amorphous Si₂N₂O network, reaction Si-N + H2 → Si-H + H-N of one molecule with one Si-N bond, at one 1.75 Å bond picked as typical, with the attacked Si bonded to 1 O and 3 N, and the leaving N to 3 Si at angles of 119° and 132° to the bond, with the molecule beside it, before it reacts / r²SCAN+rVV10 (remark: a learned potential made the glass) / Bader charge of the attacked Si: 3.13 e / Bader charge of the leaving N: -2.33 e / Bader charge of the molecule's attacking H: 0.01 e / Bader charge of the transferred H: -0.03 e
W(110) clean surface, reaction SiH2Cl2 → SiH2Cl* + Cl* (dissociative adsorption), 1.13 nm² cell / r²SCAN+rVV10 / Si-Cl distance at the transition state (a bond that the reaction breaks): 2.55 Å / lower bound on the transition state's imaginary frequency: 140 cm-1
amorphous SiO₂ film surface with an areal OH density of 4.1/nm², Mo(CO)6 adsorbed on a full inhibitor layer of methanesulfonic acid (bound by MeSO3H + OH* → CH3SO3* + H2O; 3.4 per nm²), less one molecule per cell,, 1.45 nm² cell / transition-state theory on r²SCAN+rVV10 (remark: not checked against measurements; one patch of a glass that a learned potential made; the slab has a lower form; with estimated vibrations) / Arrhenius activation energy of molecular desorption (250 °C): 0.77 eV / log10 of the prefactor of molecular desorption in s⁻¹ (250 °C): 16.4 / log10 of the rate constant of molecular desorption in s⁻¹ (150 °C): 7.2 / log10 of the rate constant of molecular desorption in s⁻¹ (250 °C): 9.0 / log10 of the rate constant of molecular desorption in s⁻¹ (350 °C): 10.2
Si(100)-(2×1) with two F atoms per dimer, one at each end, N atom (bonded to 2 H and N, and to Si of the surface) of intact adsorbed N2H4, coverage 0.85 per nm² / HSE06 ΔSCF on r²SCAN+rVV10 geometries (remark: not checked against measurements) / core-level N 1s binding-energy shift (relative to N bonded to 2 H and N in gaseous N2H4): 1.31 eV
rutile SnO2 (P42/mnm), N on O's site, charge +3, spin 1, about C1 symmetry, nucleus: O with 3 Sn at 2.06 to 2.15 Å, 2.7 Å from the atom with the most spin / PBEsol on HSE06 geometries (remark: this charge is never the stable one) / isotropic ¹⁷O hyperfine coupling a: -8.96 MHz / axial ¹⁷O hyperfine coupling b (A∥ = a + 2b): -5.14 MHz / quadrupole coupling eQVzz/h of ¹⁷O: 6.49 MHz / net spin on the atom (in its Voronoi cell): 0.067 electrons
Ru2Al3 (I4/mmm), Mg on Ru's site / RPBE + defect scattering theory (remark: not checked against measurements) / residual resistivity in the dilute limit (averaged over directions): 32.1 μΩ cm per at.%
orthorhombic ZrSn₂ (No. 70), r2SCAN structure, axes a < b < c / r²SCAN + SOC + Boltzmann transport with a constant mean free path (remark: not checked against measurements) / transverse orbital magnetoresistance Δρ/ρ (averaged over three axes, with field times mean free path at 100 T nm): 0.97 % / transverse orbital magnetoresistance Δρ/ρ (averaged over three axes, with field times mean free path at 1000 T nm): 33 % / longitudinal orbital magnetoresistance Δρ/ρ (averaged over three axes, with field times mean free path at 100 T nm): 0.38 % / longitudinal orbital magnetoresistance Δρ/ρ (averaged over three axes, with field times mean free path at 1000 T nm): 12 %
AlEt3 adsorbed on bare TiN(111), ending in Ti, coverage 1.08 per nm², intact / r²SCAN+rVV10 (remark: this method missed its lab check; the program warned about an electronic state; the slab's magnetism is unchecked; the slab's magnetism is probably much exaggerated; counts from the monomer, though the vapour can be largely dimers; at best metastable, as a reacted form is lower in r2SCAN+rVV10) / adsorption energy (negative if bound): -3.18 eV
fluorinated α-Al₂O₃ (0001) surface with 15.3 bridging F/nm², after uptake of 0.7 HF/nm², removal of one surface atom as AlF3(g), 1.37 nm² cell / RPBE//r²SCAN+rVV10 (remark: not checked against measurements; an upper bound) / removal energy (at the easiest site found, with any ligands taken from the surface): 1.90 eV
β-Si₃N₄(0001) with 6.0 NH₂/nm² and 6.0 NH/nm², band of the symmetric N-H stretch of weakly hydrogen-bonded NH2 bonded to Si (4 modes per cell) at the reacting site before the step N-MoF5* + N2H4 → N-MoF4(NHNH2)* + HF (earlier: MoF6 binds at N-H and loses F as HF; one surface proton had also moved), 1.5 nm² cell / PBEsol (remark: not checked against measurements) / infrared intensity (per cell, field normal to the surface): 19 km/mol
reaction W(CO)(NO)(g) → W(CO)(g) + NO(g) / r²SCAN-D4//ωB97X-D3(BJ) (remark: not checked against measurements; a ground state's spin is unsure) / bond dissociation energy at 0 K: 3.83 eV
bare Cu(111), reaction benzotriazole → C6H4N3* + H* (by N-H scission), 0.88 nm² cell, gas at 10 Pa / transition-state theory on r²SCAN+rVV10 (remark: this method missed its lab check on sticking probabilities) / Arrhenius activation energy of the reaction from the adsorbed state (250 °C): 0.59 eV / log10 of the prefactor of the reaction from the adsorbed state in s⁻¹ (250 °C): 13.1 / log10 of the rate constant of the reaction from the adsorbed state in s⁻¹ (250 °C): 7.4 / log10 of the reverse rate constant in s⁻¹ (250 °C): 3.8 / log10 of the reaction probability per collision (250 °C): -0.5
low-density non-crystalline InGaZnO₄ (mass density 5.53 g/cm³), O vacancy holding two H (charge +1; as two H on metals; the missing O was bonded to 2 In, 1 Ga and 1 Zn; nearest metals Ga at 1.7 Å, Zn at 2.0 Å, In at 2.6 Å, In at 2.9 Å and Ga at 3.1 Å) / HSE06 (remark: not checked against measurements; a learned potential made the glass; the structure isn't a minimum in HSE06) / energy relative to the mean of the two neighbouring charge states (positive if this form is never stable): 2.00 eV
wurtzite AlN (No. 186), Hᵢ defect, charge +1 / r²SCAN + T-matrix (remark: not checked against measurements; the defect's scattering is probably a little low; a weak resonance can come from the cell's size; rough, as an atom is too loosely held to be harmonic) / resonant phonon-scattering frequency: 3.4 THz
HCl adsorbed on a free monolayer of MoS2, coverage 0.72 per nm², intact / ωB97M-V//r²SCAN+rVV10 (remark: not checked against measurements) / adsorption energy (negative if bound): -0.16 eV
Al(Me-amd)(C₂H₅) surface species on Al/Sc-terminated Al₃Sc(111), Me-amd: N,N'-dimethylacetamidinate / optB88-vdW//rev-vdW-DF2 (remark: the same calculation in rev-vdW-DF2 missed its lab check) / formation energy (against Al(s), CH4(g), NH3(g) and H2(g)): 3.15 eV
gaseous Co(NH2)2, name: diamidocobalt / ωB97M-V without VV10//ωB97X-D3(BJ) / dipole moment: 0.00 D
3-atom tantalum nucleus on the clean MgO(100) surface, lowest form found, unreacted with the surface / r²SCAN+rVV10 (remark: this method missed its lab check) / binding energy per atom against isolated adatoms (positive if bound): 2.41 eV / energy to detach one atom as an isolated adatom: 3.44 eV / energy per atom relative to the bulk metal: 3.95 eV / binding energy per atom against free atoms (positive if bound): 4.35 eV
isolated neutral Co–Lu atom pair, lowest electronic state found, classical scattering by the repulsive part of the potential, by centre-of-mass energy / scalar-relativistic LDA (remark: not checked against measurements) / momentum-transfer cross section (at 100 eV): 3.76 Å² / momentum-transfer cross section (at 300 eV): 2.53 Å² / momentum-transfer cross section (at 1000 eV): 1.50 Å² / momentum-transfer cross section (at 3000 eV): 0.842 Å²
bare CoSi2(111), ending in a Si-Co-Si trilayer, S atom (bonded to O and 2 Cl, and to Co of the surface) of intact adsorbed SOCl2, coverage 0.91 per nm² / PBEsol ΔSCF on r²SCAN+rVV10 geometries (remark: not checked against measurements; at best metastable, as a reacted form is lower) / core-level S 2p3/2 binding-energy shift (relative to S bonded to O and 2 Cl in gaseous SOCl2, after adding the adsorbate-free surface's work function): -3.54 eV
isolated neutral Al–I atom pair, lowest electronic state found, classical scattering by the repulsive part of the potential, by centre-of-mass energy / scalar-relativistic MP2 (remark: not checked against measurements) / momentum-transfer cross section (at 100 eV): 4.18 Å² / momentum-transfer cross section (at 300 eV): 2.42 Å²
pristine monoclinic ZrO₂(1̄11), surface O atom (bonded to 3 Zr; 2.5 Å below the surface's top heavy atom; one of 3 alike) / PBEsol ΔSCF on r²SCAN+rVV10 geometries (remark: its lab check passed, but had no case like this) / core-level O 1s binding energy (from the vacuum level, calibrated to one measured line): 535.18 eV / core-level O 1s binding-energy shift (relative to the substrate's own line): -0.16 eV
the gas-phase reaction Cu(iPr-amd) → CuH + CH3CH(CH3)NC(CH3)NC(CH3)CH3, iPr-amd: N,N'-diisopropylacetamidinate / transition-state theory on CCSD(T)//PBE0-D3(BJ) with Lindemann falloff (remark: the same calculation in ωB97M-V missed its lab check on main-group rates; the saddle lies below the separated products) / log10 of the rate constant in s⁻¹ (300 °C, in 100 Pa of N2): 4.6
amorphous form of Ga₂O₃, O atom (bonded to 3 Ga; 2.60 Å from the defect) at an O vacancy (charge +2; the missing O was bonded to 3 Ga; nearest metals Ga at 1.8 Å, Ga at 2.2 Å, Ga at 2.4 Å, Ga at 2.4 Å and Ga at 3.2 Å) / r2SCAN (remark: not checked against measurements; a learned potential made the glass; includes a lasting rearrangement of the glass; without the cell's charged background, about 0.2 eV higher per unit of positive charge; with the core hole its sign may differ) / initial-state O 1s binding-energy shift (relative to its element's mean in the defect-free film): 0.50 eV / initial-state O 1s binding-energy shift (relative to the same atom without the defect): 0.49 eV
wurtzite-type AlN with scandium substituted on 25% of the cation sites, (0001) film at -2% biaxial strain, one quasi-random Al36Sc12N48 cell, lowest unconstrained path found for polarization reversal in 48 formula units / r2SCAN (remark: not checked against measurements) / switching barrier: 83.2 meV per formula unit
a Si dangling bond (backed by two O and one Si) near the interface of SiO2 on Si(001) (model 2), 0.9 Å into the amorphous SiO2 from interface 1, total charge 0, reaction: Si• + H2 → Si-H + H / r²SCAN + transition-state theory with a kT/h prefactor (remark: one path at one site in one model; the same calculation in HSE06 missed its lab check) / log10 of the zero-point-corrected forward rate per second (at 125 °C): 2.7 / log10 of the zero-point-corrected forward rate per second (at 400 °C): 7.1
amorphous In-Ga-Zn oxide (In:Ga:Zn = 5:1:6), O atom (bonded to 4 In; 2.29 Å from the defect) at an O vacancy (charge +2; the missing O was bonded to 4 In; nearest metals In at 1.8 Å, In at 2.2 Å, In at 2.2 Å, In at 2.8 Å and In at 3.6 Å) / r2SCAN (remark: such values missed their lab check; a learned potential made the glass; includes a lasting rearrangement of the glass; the sign means little, as η is near 1) / quadrupole coupling C_Q of ¹⁷O: 1.85 MHz / field-gradient asymmetry η: 0.91
the reaction cyclo[C(CHCH)CHCHCHCHCH]* + O* → cyclo[C(CHC)CHCHCHCHCH]* + OH* on Ru(10-15) / harmonic transition-state theory on r²SCAN+rVV10//rev-vdW-DF2 (remark: the same calculation in rev-vdW-DF2 missed its lab check on barriers) / log10 of the forward rate constant in s⁻¹ (200 °C, per site at unit coverages): 0.3 / log10 of the forward rate constant in s⁻¹ (300 °C, per site at unit coverages): 2.6 / log10 of the forward rate constant in s⁻¹ (400 °C, per site at unit coverages): 4.2 / log10 of the backward rate constant in s⁻¹ (300 °C, per site at unit coverages): 1.1
Ta dopant on the Hf site at the 180° (010) domain wall in orthorhombic Pca2_1 Hf₀.₅Zr₀.₅O₂, with the tetragonal pattern kept and the polar layers in register, cations ordered in planes that alternate along c, charge +1, defect at (0, 0, 0) of the non-polar parent's cell, one defect per 53 Å² of wall, wall moving with oxygen staying in its cation tetrahedron / LDA on r²SCAN+rVV10 geometries (remark: not checked against measurements; uncorrected for its images' field, which can attract the wall) / barrier for the wall to step through the defect (easier direction): 0.255 eV / barrier for the wall to step through the defect (harder direction): 0.305 eV / highest overall climb for the wall to pass the defect (easier direction): 0.274 eV / highest overall climb for the wall to pass the defect (harder direction): 0.305 eV
4H-SiC (No. 186), Cᵢ defect, 4H polytype, charge +1, spin 1/2, about C1 symmetry, nucleus: C with 4 Si at 1.84 to 1.89 Å, 2.79 Å from the atom with the most spin / DD-PBE0 on HSE06 geometries / isotropic ¹³C hyperfine coupling a: 20.7 MHz / axial ¹³C hyperfine coupling b (A∥ = a + 2b): 3.76 MHz / net spin on the atom (in its Voronoi cell): 0.036 electrons
cuprostibite (Cu₂Sb), averaged over orientations, single crystal with fully diffuse surfaces / PBEsol + a Boltzmann size-effect model (remark: not checked against measurements; its bulk resistivity comes from a calculation that missed its lab check) / thin-film resistivity at 295 K (5 nm thick): 19.4 μΩ cm / thin-film resistivity at 295 K (10 nm thick): 14.4 μΩ cm / thin-film resistivity at 295 K (20 nm thick): 11.6 μΩ cm / thin-film resistivity at 295 K (50 nm thick): 9.98 μΩ cm
3C-SiC (F-43m) at a substitutional Ge doping level of 4.5×10²⁰/cm³ (0.926% of Si sites), periodic array of neutral dopants, at the undoped r2SCAN lattice, no spin-orbit coupling / LAK on r²SCAN geometries (remark: not checked against measurements) / band velocity relative to the undoped band's (corrected for the array's band folding, conduction band, at the level that one electron per dopant would reach): 1 / spectral weight kept by the unfolded band (conduction band, at the level that one electron per dopant would reach): 100 % / share of the band on Ge (conduction band, at the level that one electron per dopant would reach): 0.7 % / share of the band on the replaced atom before doping (conduction band, at the level that one electron per dopant would reach): 0.7 %